First-principles data

| formula | symmetry | theory | maximum magnetic moment on an individual atom [Bohr magnetons] | μ<sub>0M</sub> [T] | energy advantage of parallel spin alignment over the best alternative arrangement [meV per magnetic atom] |
|---|---|---|---|---|---|
| Fe<sub>2</sub>Ge<sub>3</sub>O<sub>8</sub> | C2/m | r2SCAN+U | 3.37 | 0.00 | -2 |